* Fe6Si2B in P-62m: r2SCAN meta-GGA (remark: without LO-TO splitting) maximum zone-center phonon frequency (no LO-TO splitting) 613 cm^-1